DFT results

We ran a hydrogen-like model (on r²SCAN's band mass) on a $\mathrm{Co_{Fe}}$ center in half-Heusler TiFeTe (remark: a hydrogen-like estimate) and found that its E$_{C}$ − E$_{D}$ of the dopant is 0.01 eV and its depth ΔE of the deepest defect level from the closer of E$_{c}$ and E$_{v}$ is 0.01 eV.